a free-standing (011) film of 8 cation layers cut from monoclinic (P21/c) HfO2, with 5 H2O taken up on each face per 37 Å² cell
functional: r2SCAN+rVV10
remark: not checked against measurements
tensile (+) or compressive (−) surface stress along the cell's 5.09 Å axis: 0.25 N/m
surface stress perpendicular to the 5.09 Å cell edge (tensile positive): -0.01 N/m
absolute shear surface stress along the 5.09 Å lattice vector: 0.13 N/m